- iron (Fe), (0001)-oriented film, thickness ~8 Å, In replacing the outermost Fe atoms: LDA+SOC density of states N(E) averaged over approximately E_F ± 0.2 eV 1.026 states/eV per atom, largest on-site spin moment 0.700 μB, maximum on-site orbital magnetic moment (absolute value) 0.016 μB
- perovskite YTiO3 (Pnma), Sc substituting for Y, 1 in 8: PBEsol+DMFT max. long-lived d moment (PM state) 0.878 μB, maximum instantaneous local moment of a d shell 1.337 μB
- CaCrO3, (001) film, about 8 Å thick, with S for the outermost O: PBEsol+DMFT max. long-lived d moment (PM state) 2.817 μB, maximum instantaneous local moment of a d shell 2.994 μB
- Pt8In intermetallic (I4/mmm, no. 139), (100)-oriented surface, film thickness 4.2 Å: r²SCAN E_vac − E_F 5.21 eV
- SmCo2Ge2 (samarium cobalt germanide) (I4/mmm, no. 139): HSE magnetization M 1.17 μB per atom
- La3Al2Ga2 intermetallic (Immm, no. 71): BLYP volume per atom 28.8 A^3/atom
- β-silicon nitride (P6_3/m, no. 176), Cd-on-Si substitution, site fraction 1/18: HSE (remark: doubtful: it includes the strain energy of another functional's geometry) substitution energy E_sub 9.36 eV
- Mn4Rh4Co3IrSi4 (P-43m, no. 215): PBEsol+DMFT max. long-lived d moment (PM state) 3.663 μB, maximum instantaneous local moment of a d shell 3.801 μB
- NbV2W9 intermetallic (Immm, no. 71): OFR2 (remark: doubtful: it includes the strain energy of another functional's geometry) formation energy from the elements -0.08 eV/atom
- silicon monotelluride (SiTe) (R-3m, no. 166), two-dimensional crystal, N = 3 layers: r²SCAN+rVV10 mean nearest-neighbour distance 2.672 angstrom, height difference Δz between the highest and lowest atoms 20.50 angstrom, mean layer spacing 8.006 angstrom
- L12-ordered CoPt3(111) surface, film thickness 4.4 Å: GGA-PBEsol density of states N(E) averaged over approximately E_F ± 0.2 eV 1.427 states/eV per atom, spin polarisation of the electronic states near the Fermi level -44.11 %, largest on-site spin moment 2.118 μB
- GeSi5(010) surface (P2_1/m, no. 11), 7.7 Å thick hydrogen-passivated film: HSE03 theoretical electronic band gap 1.68 eV